Simulation summary

formula & space group & system & method & remark & isotropic ⁸⁷Sr hyperfine coupling a [MHz] & axial ⁸⁷Sr hyperfine coupling b (A∥ = a + 2b) [MHz] \\
\hline
wurtzite AlN & P6$_3$mc, #186 & Sr replacing Al (Sr$_{\mathrm{Al}}$), charge +2, spin 3/2, about Cs symmetry, nucleus: Sr with 5 N at 2.26 to 2.93 Å, part of the defect, 2.3 Å from the atom with the most spin & r²SCAN on HSE06 geometries & the ground state is unsure; rough, as it's sensitive to the k-mesh; the isotropic part lacks core polarization & -34.2 & 2.35 \\
tetragonal SrTiO$_3$ & - & Ag replacing Ti (Ag$_{\mathrm{Ti}}$), charge 0, spin 1/2, about C1 symmetry, nucleus: Sr with 12 O at 2.57 to 2.95 Å, 3.39 Å from the atom with the most spin, mean of 2 alike & hybrid DFT (HSE06) & this charge is never the stable one; some of the distortion may be the host's own; the isotropic part lacks core polarization & 0.79 & -0.02 \\